{"formula": "monoclinic cesium potassium thallium bromide CsK2TlBr4", "sg": "P2/m, monoclinic", "xc": "r2SCAN+rVV10", "volume [Å³ per atom]": 38.1}
{"formula": "La2AuGa", "sg": "P4/mmm", "xc": "r2SCAN", "states at the Fermi level per eV per atom of its element (La 5d)": 0.97, "states at the Fermi level per eV per atom of its element (La 4f)": 0.11, "states at the Fermi level per eV per atom of its element (Au 5d)": 0.11, "states at the Fermi level per eV per atom of its element (Ga 4s)": 0.039, "states at the Fermi level per eV per atom of its element (Ga 4p)": 0.53}
{"formula": "Ca3Rh4Sn2", "sg": "C2/m", "xc": "r2SCAN", "remark": "metallic, and in good metals electrons carry most of the heat", "bulk over shear modulus": 2.70, "longitudinal sound speed [km/s]": 4.20, "transverse sound speed [km/s]": 2.09, "mean sound speed [km/s]": 2.35, "Debye temperature [K]": 250, "minimum lattice thermal conductivity [W/(m K)]": 0.60}
{"formula": "triclinic beryllium indium vanadium fluoride BeInVF6", "sg": "P1, triclinic", "xc": "r2SCAN+U+rVV10", "volume [Å³ per atom]": 14.5}
{"formula": "orthorhombic Y2Pd3Al5 intermetallic", "sg": "Ibam, orthorhombic", "xc": "r2SCAN", "unscreened plasma energy of free electrons [eV]": 2.59, "least unscreened plasma energy over polarisations [eV]": 2.12, "lowest plasmon [eV]": 14.71, "plasmonic quality −ε1/ε2 at 633 nm": 0.15, "sunlight absorbed by an opaque piece [%]": 43, "daylight through a 10 nm film [%]": 32}
{"formula": "trigonal scandium zirconium tin carbide ScZrSnC", "sg": "P-3m1, trigonal", "xc": "r2SCAN", "permittivity at 633 nm (ε1)": 3.0, "permittivity at 633 nm (ε2)": 19}
{"formula": "tetragonal Ca3MgAu4 intermetallic", "sg": "P4/mmm, tetragonal", "xc": "r2SCAN", "volume [Å³ per atom]": 22.0}
{"formula": "Ba6Ru3O12Cl2", "sg": "P-3m1", "xc": "r2SCAN", "bulk modulus [GPa]": 60}
{"formula": "orthorhombic titanium tungsten silicide TiW2Si6", "sg": "C222, orthorhombic", "xc": "r2SCAN", "interband ε2 (3 eV)": 19, "interband ε2 (5 eV)": 24}
{"formula": "orthorhombic LuNpOP", "sg": "Pmc2_1, orthorhombic", "xc": "r2SCAN", "electrons per atom (filled shells, Np 5f)": 4.1, "band centre from the Fermi level (filled shells, Np 5f) [eV]": -1.00, "electrons per atom (filled shells, P 3p)": 3.8, "band centre from the Fermi level (filled shells, P 3p) [eV]": -2.91, "electrons per atom (filled shells, O 2p)": 4.8, "band centre from the Fermi level (filled shells, O 2p) [eV]": -6.16}
{"formula": "cubic aluminum chromium sulfide AlCr4S8", "sg": "F-43m, cubic", "xc": "r2SCAN", "magnetisation [T]": 0.53, "spin polarisation at Fermi level [%]": 100}
{"formula": "hexagonal sodium copper gold telluride Na2CuAuTe2", "sg": "P-6m2, hexagonal", "xc": "r2SCAN+rVV10", "formation energy [eV per atom]": -0.55}
{"formula": "monoclinic uranium tungsten silicide U2W3Si4", "sg": "P2_1/c, monoclinic", "xc": "r2SCAN", "shear modulus [GPa]": 96.3, "Young's modulus [GPa]": 245, "Poisson ratio": 0.27, "density [g/cm³]": 12.6, "hydrostatic bulk modulus [GPa]": 177, "universal anisotropy index": 0.22}
{"formula": "rhombohedral potassium lanthanum plutonium oxide K4La3PuO8", "sg": "R-3m, rhombohedral", "xc": "r2SCAN", "volume [Å³ per atom]": 18.3}
{"formula": "hexagonal barium indium germanide BaInGe", "sg": "P6_3/mmc, hexagonal", "xc": "r2SCAN", "states at the Fermi level per eV per atom of its element (Ba 5d)": 0.62, "states at the Fermi level per eV per atom of its element (In 5s)": 0.041, "states at the Fermi level per eV per atom of its element (In 5p)": 0.31, "states at the Fermi level per eV per atom of its element (Ge 4s)": 0.013, "states at the Fermi level per eV per atom of its element (Ge 4p)": 0.28}
{"formula": "WPt", "sg": "Amm2", "xc": "r2SCAN", "mean Bader basin volume (W) [Å³]": 13.8, "mean Bader basin volume (Pt) [Å³]": 16.9}